Q: What does r2SCAN give for Ir1 La1 Ni1 in Imma, orthorhombic?
A: The ε2 at 0.5 eV excluding the intraband (Drude) term is 47, the ε2 at 0.75 eV excluding the intraband (Drude) term is 40, the ε2 at 1 eV excluding the intraband (Drude) term is 43, the ε2 at 1.25 eV excluding the intraband (Drude) term is 45, the ε2 at 1.5 eV excluding the intraband (Drude) term is 46 and the ε2 at 2 eV excluding the intraband (Drude) term is 20.

Q: What does r2SCAN+rVV10 give for In3 Se2 Te2 in C2/m, monoclinic?
A: The bulk elastic modulus is 46 GPa.

Task: estimate the r2SCAN result for Cr1 Rh9 W2 in P4/mmm, tetragonal.
Answer: D(EF) 0.72 per eV per atom

Q: What does r2SCAN give for Co1 La1 Sc3 in Pm3̄m, cubic?
A: The La 5d PDOS at EF (states/eV/La atom) is 1.30, the La 4f PDOS at EF (states/eV/La atom) is 0.14, the Sc 3d PDOS at EF (states/eV/Sc atom) is 0.81 and the Co 3d PDOS at EF (states/eV/Co atom) is 0.43.

Task: estimate the r2SCAN result for EuPb3 in Pm-3m.
Answer: absorption cross section per unit volume of a small sphere in water from 400 to 700 nm 12 μm²/μm³ and absorption cross section per unit volume of a small sphere in water from 700 to 1350 nm 2.0 μm²/μm³

Task: estimate the r2SCAN result for Mn1 Pd7 in Fm3̄m, cubic.
Answer: D(EF) 1.10 per eV per atom

Task: estimate the r2SCAN shifted to the HSE06 gap result for Tl3(SeO4)F in P-43m.
Answer: photon energy at which the direct absorption coefficient reaches 10 μm⁻¹ 4.25 eV, direct optical absorption coefficient α at λ = 589 nm 0.00 per μm and photovoltaic efficiency limit of a 0.5 μm film from direct optical transitions 0.0 %

Task: estimate the r2SCAN result for C1 Co17 Y2 in C2/m, monoclinic.
Answer: D(EF) 0.78 per eV per atom

Q: What does r2SCAN give for Bi1 Pd4 Sb1 in C2/m, monoclinic?
A: The Re εr at 633 nm wavelength is -4.8 and the dielectric loss factor ε″ at 633 nm wavelength is 15.

Q: What does r2SCAN give for B5 Ir2 Rh1 W2 in Imm2, orthorhombic?
A: The mean net atomic charge of W from Bader analysis is 1.21 e, the mean net atomic charge of Rh from Bader analysis is -0.43 e, the mean net atomic charge of Ir from Bader analysis is -0.49 e and the mean net atomic charge of B from Bader analysis is -0.20 e.

Task: estimate the r2SCAN+rVV10 result for PbBrCl in R-3m.
Answer: hole effective mass in the ab plane 1.9 m_0 and c-axis hole mass mh,c 11 m_0

Task: estimate the r2SCAN+rVV10 result for Cu1 Ra2 S5 U1 in Cmc2₁, orthorhombic.
Answer: ΔHf -1.8 eV/atom

Q: What does r2SCAN+U give for Cr2 O8 Sb1 Zr1 in Cmmm, orthorhombic?
A: The R at λ = 450 nm is 16 %, the R at λ = 550 nm is 13 %, the R at λ = 633 nm is 11 % and the R at λ = 650 nm is 11 %.

Q: What does r2SCAN+rVV10 give for Ca1 Ni1 Si1 Sr1 in R3m, rhombohedral?
A: The mean Bader basin volume V_Bader of Sr is 29.7 Å^3, the mean Bader basin volume V_Bader of Ca is 31.3 Å^3, the mean Bader basin volume V_Bader of Ni is 23.0 Å^3 and the mean Bader basin volume V_Bader of Si is 27.7 Å^3.

Q: What does r2SCAN give for Au1 Ga1 Zn2 in P2₁/m, monoclinic?
A: The Fermi-level density of states g(EF) in the presence of SOC is 0.24 per eV per atom.

Task: estimate the r2SCAN result for Li2 Pu1 S4 Sb1 in P2/m, monoclinic.
Answer: Sb-site Vzz 2.10 ×10²¹ V/m², EFG asymmetry parameter η at the Sb site 0.54, absolute value of eQV_zz/h at the antimony nucleus 27.6 MHz and highest pure quadrupole resonance frequency of antimony 7.89 MHz

Task: estimate the r2SCAN result for Ca1 Pd5 Sb2 in Immm, orthorhombic.
Answer: Ca 3d PDOS at EF (states/eV/Ca atom) 0.33, Pd 4d PDOS at EF (states/eV/Pd atom) 0.45, Sb 5s PDOS at EF (states/eV/Sb atom) 0.050 and Sb 5p PDOS at EF (states/eV/Sb atom) 0.73

Task: estimate the r2SCAN result for Au1 Ir2 Sn4 in R3̄m, rhombohedral.
Answer: ε2 at 3 eV excluding the intraband (Drude) term 13 and ε2 at 5 eV excluding the intraband (Drude) term 8.4

Task: estimate the r2SCAN result for Ga3 Pt2 Sc2 Sn1 in Cm, monoclinic.
Answer: Sn-site Vzz 4.77 ×10²¹ V/m² and EFG asymmetry parameter η at the Sn site 0.44

Q: What does r2SCAN give for Bi1 Co2 Y6 in Immm, orthorhombic?
A: The V/N is 26 A^3/atom.

Task: estimate the r2SCAN result for Hf2 Ir1 Mo1 in P4/mmm, tetragonal.
Answer: ΔHf -0.6 eV/atom

Task: estimate the r2SCAN result for Au4 In4 Sr1 in P4₂/nmc, tetragonal.
Answer: absolute value of eQV_zz/h at the indium nucleus 79.3 MHz and highest pure quadrupole resonance frequency of indium 13.1 MHz

Q: What does r2SCAN give for Cr1 Mn1 Zn2 in Pm, monoclinic?
A: The largest sphere-integrated spin magnetic moment is 3.61 Bohr magnetons.

Task: estimate the r2SCAN result for Li1 Sn1 in P2/m, monoclinic.
Answer: elastic shear modulus 21.8 GPa, Young's modulus E 54.8 GPa, Poisson's coefficient ν 0.26, mass density 5.07 g cm⁻³, bulk modulus 37.3 GPa and elastic anisotropy (universal index) 0.18